DFT results

crystal; symmetry; case; theory; result
Ir3 Si1; I4/mcm; substitutional ruthenium impurity at the silicon site, 1/8 substitution; GGA-PBEsol; "N(E) within ~0.4 eV of EF 0.626 states/eV per atom; spin polarization near the Fermi level -0.95 %; M_tot per cell 0.498 μ_B; maximum local spin moment 0.283 μ_B"
Mg2 Pt1 Sr1; R3m; substitutional gold impurity at the platinum site, 1/8 substitution; HSE; N(E) within ~0.4 eV of EF 0.487 states/eV per atom
Co1 Pd2 Sc4 Zn1; R-3m; neutral scandium vacancy (next to 3 Co, 4 Pd, 6 Sc and 1 Zn), 32-atom host supercell; GGA-PBEsol; N(E) within ~0.4 eV of EF 0.647 states/eV per atom
In1 Rh3; I4/mmm; substitutional nickel impurity at the rhodium site (site 2 of 2), doped with 16.7% nickel; LAK; "N(E) within ~0.4 eV of EF 0.933 states/eV per atom; spin polarization near the Fermi level -9.53 %; M_tot per cell 2.77 μ_B; maximum local spin moment 0.825 μ_B"
Cu3Au-type TiIr3; -; substitutional hafnium impurity at the titanium site, 1/8 substitution; HSE; N(E) within ~0.4 eV of EF 0.534 states/eV per atom
Ca2 Ni1 Rh3; R-3m; neutral interstitial hydrogen, 24-atom host supercell; GGA-PBEsol; N(E) within ~0.4 eV of EF 0.866 states/eV per atom
C3 Hf1 Ta3; R3m; substitutional titanium impurity at the tantalum site (site 3 of 3), 1/12 substitution; GGA-PBEsol; N(E) within ~0.4 eV of EF 0.432 states/eV per atom
Ge6Si5C; Pm; neutral Si-on-Ge antisite (site 5 of 6), 72-atom cell; GGA-PBEsol; N(E) within ~0.4 eV of EF 0.084 states/eV per atom